crystal; symmetry; case; functional; remark; formation energy with the Fermi level at midgap [eV]
Bi3InS6; R3m; sulfur-site vacancy (V(S)), Wyckoff 3a (0, 0, 0.41), at the chemical potential limit that most favors the defect; r²SCAN+rVV10 with HSE06 band edges; -; 0.45
Mg2Al4Si5O18; Cccm; B on Si's site, site 4a at 0 0 0.25, in the growth that favours it most; r²SCAN with HSE06 band edges; further charges may be stable; 1.22
Cu2MgSnTe4; I-4; Sn on Mg's site, in the growth that favours it most; r²SCAN+rVV10 with HSE06 band edges; further charges may be stable; 0.77
Ca2Sb; I4/mmm; hydrogen interstitial (H(i)), Δμ at the growth limit of lowest defect ΔHf; r²SCAN+rVV10 with HSE06 band edges; further charges may be stable; 0.20